Computed values

According to r2SCAN, In on Zr's site next to a vacancy of Zr in rock-salt ZrN (space group Fm-3m) (in the lowest form on its migration path) (remark: a rival form or path lies close; not checked against measurements) has a lowest principal elastic dipole moment (positive sign: defect expands the lattice) of -3.6 eV, a second-largest principal component of the elastic dipole tensor (positive if the defect expands the lattice) of -2.0 eV and a P1 (elastic dipole principal values ordered P1 ≥ P2 ≥ P3, positive for dilatation of the crystal) of -2.0 eV.

At the r2SCAN level, C-site Au (AuC) in CW2 (space group P-31m, #162) (lowest-energy inequivalent site) shows an Au Bader charge of -0.71 e, an atomic magnetic moment of gold of 0 μB, a relaxation volume ΔV_rel of 14.3 Å3, a shortest gold-tungsten distance of 2.47 Å and a shortest gold-carbon distance of 2.80 Å.

At the harmonic transition-state theory on r2SCAN+rVV10//rev-vdW-DF2 level, the reaction SiH3CH3* → CH3* + SiH3* on Si-terminated IrSi(011) (axes b < a < c) precovered with 5.1 F per nm² (1.57 nm² cell) (remark: the same calculation in rev-vdW-DF2 missed its lab check on clean surfaces' barriers; it may split as it lands; the barrier may be too high, as the path starts above the reactants' lowest state; the surface itself rearranges; the layer rearranges into a higher form than its reference, and a lower one may exist) shows a log10(k1/s⁻¹), forward step, T = 200 °C of -21.7, a log10(k1/s⁻¹), forward step, T = 300 °C of -15.8 and a log10(k1/s⁻¹), forward step, T = 400 °C of -11.6.

At the r2SCAN level, an O atom (bonded to 3 In; 3.99 Å from the defect) at interstitial H (charge -1; as a hydroxyl; nearest metals Zn at 2.2 Å, Zn at 2.4 Å, In at 2.5 Å, Zn at 2.7 Å and In at 2.7 Å) in amorphous In-Ga-Zn oxide (In:Ga:Zn = 5:1:6) (remark: not checked against measurements; a learned potential made the glass; it may ionize in a larger cell; metals trap two of the electrons, and in HSE06 such forms are almost never as stable as charge +1; without the cell's charged background, about 0.2 eV higher per unit of positive charge; with the core hole its sign may differ) shows an O 1s BE shift (initial state only) vs. mean O BE of the defect-free film of -0.39 eV and a defect-induced initial-state shift in the O 1s binding energy of the same atom of 0.26 eV.